First-principles data

Zn/Ti co-substituted wurtzite GaN with cation-site fractions of 4.17% Zn and 4.17% Ti (zero pressure, one Ga₄₄Zn₂Ti₂N₄₈ SQS) was studied in DFT (PBEsol) (remark: not checked against measurements), where its longitudinal wave velocity along the c axis at constant electric displacement equals 7.83 km s⁻¹.

Al(EtCp)(CH3) adsorbed on Al/Co-terminated CoAl(110) was studied in optB88-vdW//rev-vdW-DF2 (remark: the same calculation in rev-vdW-DF2 missed its lab check), where its formation energy (reference species: Al(s), CH₄(g), H₂(g)) equals 4.70 eV.